clean (0001) surface of ruthenium, (cyclopentadienyl)tris(dimethylamido)hafnium adsorbed on a full inhibitor layer of iodoethane (bound by EtI → C2H4* + I* + ½ H2; 2.5 per nm²), less one molecule per cell,, cell footprint 1.57 nm²
functional: r²SCAN+rVV10
shortest distance from the molecule's C to the surface's Ru: 2.15 Å
height of the precursor's Hf above the undisturbed layer's top heavy atom: 2.1 Å
net Bader charge of the adsorbed molecule: -0.27 e